Computed values

Compound; System; Method; Remark; Result
diffusion of the Ti vacancy along the coincidence interface of C54 TiSi2(001) with Si-terminated 3C-SiC(111); matched at 3:7 surface cells, rotated by 10.7°, SiC strained by 1.6% and 1%, with a the shortest axis and c the longest; r2SCAN meta-GGA; "this method missed its lab check; an idealized interface"; "migration barrier (along [110]) 2.77 eV; migration barrier (in the plane, perpendicular to [110]) 2.06 eV; migration barrier in the easiest direction minus the bulk's -1.78 eV; migration barrier in the easiest direction minus the bulk's, plus the segregation energy -3.95 eV"
Sn_3 cluster on Si(100)-(2×1) with H on both dimer atoms, one apiece; lowest form found, unreacted with the surface; r2SCAN+rVV10; "this method missed its lab check; rests on an intact structure that is metastable against reacting with the surface; the heaped form may be barely stable, or a saddle"; binding energy per atom against free atoms (positive if bound) 2.13 eV
cubic O3Y2; Fe-on-Y substitution (FeY), on the 8a site with 6 O neighbours at a mean 2.28 Å; DD-RSH-CAM; "a charge may not be stable; the carriers may be the host's own; a further charge may be stable; this method missed its lab check"; lowest stable charge -2 e
the reaction Ni(CH2CHCH2)(Cp)* → Ni(CH2CHCH)(Cp)* + H* on Al/Ni-terminated NiAl(110) precovered with 12.8 Al per nm²; 0.94 nm² cell; harmonic transition-state theory on r2SCAN+rVV10//rev-vdW-DF2; "the same calculation in rev-vdW-DF2 missed its lab check on clean surfaces' barriers; the surface itself rearranges; may be too fast, as any rise to the separated fragments isn't counted"; "log10 of the forward rate constant in s⁻¹ (200 °C) 4.1; log10 of the forward rate constant in s⁻¹ (300 °C) 5.6; log10 of the forward rate constant in s⁻¹ (400 °C) 6.7; log10 of the reaction probability per collision from the gas (300 °C) 0.0"
short-circuited metal/ferroelectric/metal stack of wurtzite Al0.67Sc0.33N (0001) on W(110), topped by Al(111); 8 cation planes thick, ordered alloy with zigzag chains of the rarer cation, bcc W and fcc Al strained to fit the film, abrupt single-domain model, polarized away from the top interface; r2SCAN+rVV10; "not checked against measurements; an electrode reconstructed"; "out-of-plane zero-field polarization of the structure in the film's middle (counted from the layered hexagonal structure) 110.0 μC/cm²; electric displacement field in the film's middle 111.4 μC/cm²; out-of-plane strain in the film's middle (relative to the bulk at the same in-plane lattice) 0.4 %"
bare Pd(111); "N atom (bonded to 2 C and Hf, and to Pd of the surface; one of 3 alike) of intact adsorbed HfCp(NMe2)3, coverage 0.95 per nm²"; r2SCAN on r2SCAN+rVV10 geometries; -; "Bader charge of N (ground state) -1.18 e; Bader charge of N (with the core hole, counting its charge) -1.18 e; adsorbate's gain of Bader electrons with the core hole (which overstates the charge transfer) 0.67"
Si3H8* → SiH3SiH2* + SiH3* reaction on Si-precovered (12.6 Si/nm²), Si-terminated RhSi(011) of MnP type with axes b < a < c; 1.58 nm² cell; harmonic transition-state theory on r2SCAN+rVV10//rev-vdW-DF2; "the same calculation in rev-vdW-DF2 missed its lab check on clean surfaces' barriers; the search may have missed a lower arrangement of the layer"; "log10 of the forward rate constant in s⁻¹ (200 °C) 5.1; log10 of the forward rate constant in s⁻¹ (300 °C) 6.3; log10 of the forward rate constant in s⁻¹ (400 °C) 7.1; log10 of the backward rate constant in s⁻¹ (300 °C, per site at unit coverages) -4.3; log10 of the reaction probability per collision from the gas (300 °C) -5.6"
4H-CSi; F-on-C substitution adjacent to a Mg-on-Si substitution (FC–MgSi), in its lowest form at each charge; r2SCAN meta-GGA; not checked against measurements; "lowest principal value of the elastic dipole (positive if it expands the crystal) (charge +1, Fermi level at the valence band top) 9.5 eV; middle principal value of the elastic dipole (positive if it expands the crystal) (charge +1, Fermi level at the valence band top) 12.7 eV; highest principal value of the elastic dipole (positive if it expands the crystal) (charge +1, Fermi level at the valence band top) 17.1 eV"